r2SCAN with half a core hole gives an O atom (neighbours Ga at 1.80 Å (which has 4 O), Ga at 1.87 Å (5 O), Ga at 2.12 Å (6 O)) in amorphous Ga-Zn oxide (Ga:Zn = 5:1) (defect-free, quenched sample 7, 1 eV broadening, energy scale calibrated to ZnO's measured peak) (remark: such values missed their lab check; a learned potential made the glass) an oxygen K-edge XAS onset (0.25 Mb cross-section threshold) of 532.78 eV, an E_centroid (O K-edge XAS, 528–548 eV) of 539.26 eV, an O K-edge XAS peak position (1st of 3 peaks) of 535.4 eV, an energy of the 2nd of 3 peaks in the O K-edge XANES of 540.7 eV and an O K-edge XANES peak position (peak 3 of 3) of 544.6 eV.